Computed values

| Crystal | Space group | System | Theory | Remark | Result |
|---|---|---|---|---|---|
| orthorhombic ordered Cd₀.₅Zn₀.₅O | Pmn2₁ | neutral O self-interstitial, 32-atom supercell, referenced to the pure elements | SevenNet-l3i5 (machine-learned potential) | - | energy of formation 1.45 eV |
| MnP-type WP | - | (100) surface, 5.7 Å thick film | DFT-PBE | - | surface energy 2.21 J/m2 |
| trigonal ordered In₀.₅Ga₀.₅As | P3m1 | - | DFT-r2SCAN | doubtful: the cell and its end members may not have kept one structure | InAs–GaAs mixing energy (P63mc endmembers as reference) 34.87 meV per atom |
| tetragonal CsAuCl₃ perovskite | I4/mmm | neutral Cu at an interstitial site, 30-atom supercell, referenced to the pure elements | DFT-PBEsol | - | energy of formation 0.74 eV |
| rhombohedral InAlS₃ | R3c | - | DFT-PBEsol | - | calculated density 4.106 g cm⁻³; average nearest-neighbor distance 2.420 angstrom; unit-cell edge length a 6.298 angstrom; unit-cell edge length c 16.81 angstrom; average distance d_avg from In to the 6 nearest atoms 2.607 angstrom |
| trigonal BeGeAs₂ | P3m1 | neutral Be vacancy, supercell of 36 atoms | DFT-PBEsol | - | electronic density of states near the Fermi level (within about 0.4 eV) 0.138 states/eV per atom |
| In₆Se₅S | - | atomically thin sheet | DFT-PBEsol | doubtful | ionization potential 6.10 eV |
| HfSiS | P4/nmm | (100) surface, 3.5 Å film | DFT-PBEsol | - | surface energy 1.23 J/m2 |